Computed values

compound & space group & system & method & result \\
\hline
La$_{2}$BiTe (lanthanum bismuth telluride) & I4$_{1}$/amd & (110) facet, 9.2 Å film & PBEsol & calculated bandgap energy 0.00 eV \\
ordered MgYRh$_{2}$Sn$_{0.5}$Si$_{1.5}$ & Cm & - & r2SCAN & calculated bandgap energy 0.00 eV \\
BaPtZn3 & I4mm & - & PET-OMAD-S (machine-learned potential) & softest optical mode frequency at q = 0 (negative if unstable) 63.59 cm-1 \\
UAsS(100) surface & I4/mmm & 5.7 Å film & LDA & total magnetic moment per atom 0.52 μ_B/atom \\
GaAlTe$_{3}$ (gallium aluminum telluride) & Cc & (010) facet, 18.9 Å film & r2SCAN & VBM depth below vacuum 5.18 eV \\
Sc$_{10}$Ga$_{3}$Bi$_{3}$ intermetallic & P-62m & $\mathrm{Bi_{Ga}}^{0}$ center, 32-atom cell, from the pure elements & PET-OMAD-S (machine-learned potential) & defect formation energy -0.30 eV \\
Zr2Ta2MoC5 & C2/m & P substituting for C (next to 6 Ta), 1 in 15 & r2SCAN+SOC & mean density of states in a window of roughly ±0.4 eV centred on E$_{F}$ 0.251 states/eV per atom \\
LiBaNb$_{2}$O$_{6}$ (lithium barium niobium oxide) & P4/mmm & - & vdW-DF-C09 & calculated bandgap energy 0.00 eV \\